Simulation summary

[DFT (r2SCAN)] B at the Σ5 (210)[001] symmetric tilt grain boundary in fcc Cu, substituting on the most compressed Cu site, one solute atom per 0.86 nm² (remark: this method missed its lab check): solute trapping energy relative to an interstitial site in bulk Cu, negative if trapped = -0.23 eV